Computed values

MACE-MPA-0 (machine-learned potential) run on CrAg5P (P4/mmm) (remark: not the ground state) finished: formation enthalpy = 0.27 eV per atom
PET-OMat-S (machine-learned potential) run on Co1 Ge1 Re1 (No. 189) finished: modulus of rigidity (Hill average) = 98.40 GPa, Hill-averaged Young's modulus = 258.3 GPa, elastic stiffness constant C11 = 370.1 GPa, elastic stiffness constant C12 = 145.7 GPa, elastic stiffness constant C13 = 173.5 GPa, elastic stiffness constant C33 = 342.8 GPa
WC run on Pb2Ge2SSe3 (Cmmm) finished: theoretical bandgap = 0.00 eV
HSE run on Ag2 Al1 Li1 Sc4 (No. 166) finished: mean density of states in a window of roughly ±0.2 eV centred on EF = 0.640 states/eV per atom, Poisson's ratio νH in the Hill approximation = 0.268, isotropic aggregate VP = 5.258 km/s, polycrystalline transverse sound velocity = 2.960 km/s, θD from the mean sound velocity = 360.1 K
HSE run on Au1 Ge3 Sr1 (No. 107) finished: B0 = 72 GPa
MACE-MPA-0 (machine-learned potential) run on NaBiS2 (I41/amd), -0.5% uniaxial strain along [110] finished: atomic volume = 24.0 Å^3/atom
RS-DDH run on CrInF6 (R-3) finished: net magnetic moment μ = 0.38 μB per atom
rSCAN run on SrAl2SnO6 (P4/mmm) finished: mean density of states in a window of roughly ±0.2 eV centred on EF = 0.177 states/eV per atom
GGA-PBEsol run on Ba2ZrSnO6 (P4/mmm) finished: lattice parameter a = 4.166 Å, lattice constant c = 8.260 Å, crystal density = 6.726 g/cm³, mean NN distance = 2.238 Å
GGA-PBEsol run on W3Cr2 (P4/mmm) finished: mean density of states in a window of roughly ±0.2 eV centred on EF = 0.603 states/eV per atom
r²SCAN run on Co7 Hf1 (No. 187) finished: elastic stiffness constant C44 = 47.56 GPa, highest spin moment of any atom = 1.926 μB
TASK run on Cu4Zr2Te5S (Cm) finished: theoretical bandgap = 0.54 eV